Simulation summary

Calculations on Nb2MnCo3 (P63/mmc) with PBEsol yield an atomic volume of 12.3 Å3/atom.
With r²SCAN, we obtain for lithium lead iron fluoride (LiPbFe2F9) (C2/c) a net spin moment of 0.00 μ_B/atom.
Calculations on HfSnS2Se2 (P3m1) ((0001) plane strained biaxially by -2.4%) with LDA yield an energy relative to the unstrained structure of 13.75 meV/atom and a mean in-plane stress (negative in compression) of -4.075 GPa.
Calculations on PtSiCSn (P3m1) (at 12 GPa) with r²SCAN yield a N(E) within ~0.2 eV of E_F of 0.240 states/eV per atom.
With GFN1-xTB (tight binding), we obtain for Sn2CSi5 (Pm) an atomic volume of 20.3 Å3/atom.
Calculations on lutetium gallium germanide (LuGaGe) (P-6m2) with PBE yield an atomic volume of 20.1 Å3/atom.
Calculations on Ge4SSe2Te (Pm) with rev-vdW-DF2 yield a calculated minimum direct band gap of 0.662 eV.
With GW (G0W0 from LDA), we obtain for SnSSe (Cc) (uniaxially strained by +1.6% along [010]) a calculated minimum direct band gap of 2.486 eV.
With PBEsol, we obtain for Zn3N2O8 (P21/c) an atomic volume of 9.8 Å3/atom.
With SevenNet-0 (machine-learned potential), we obtain for tungsten molybdenum nitride (WMo3N4) (P-6m2) (uniaxially strained by +3% along [1-100]) an energy relative to the unstrained structure of 7.797 meV/atom and a uniaxial tensile stress (negative in compression) of 8.254 GPa.
With PET-OMat-S+D3(BJ) (machine-learned potential), we obtain for WMoSe2Te2 (P-6m2) an elastic tensor component C44 of 19.91 GPa and a polycrystalline Poisson's ratio ν (Hill average) of 0.238.
With PET-OMat-S (machine-learned potential), we obtain for titanium vanadium carbide (TiVC) (P3m1) a ΔE_f of -0.57 eV per atom.
With PBE, we obtain for MnFe2Pt intermetallic (Pmm2) (uniaxially strained by +1.5% along [010]) a net spin moment of 2.32 μ_B/atom.
With PBEsol, we obtain for In2AsP (P-4m2) ((001) plane strained biaxially by +2.4%) (remark: without LO-TO splitting) a highest Γ-point phonon frequency of 288 cm-1.
Calculations on scandium gallium oxide (ScGa3O6) (Cm) ((001) plane strained biaxially by +3%) with GFN1-xTB (tight binding) yield an energy relative to the unstrained structure of 13.79 meV/atom and a mean in-plane stress (negative in compression) of 6.591 GPa.
With r²SCAN, we obtain for Ga2Al2SnO8 (C2/m) (+2% biaxial strain in the (100) plane) an electron effective mass m* of 0.33 m_0.